Computed values

Task: estimate the SCAN+rVV10 result for Ba3Si2GeO9 (#166) (remark: doubtful: the cell and its end members may not have kept one structure).
Answer: mixing energy relative to BaSiO3 and BaGeO3 in the R-3m structure 39.54 meV atom⁻¹

Q: What does HSE06 give for Ba3SiGe2O9 (R-3m)?
A: The mixing energy relative to BaSiO3 and BaGeO3 in the R-3m structure is -25.04 meV atom⁻¹.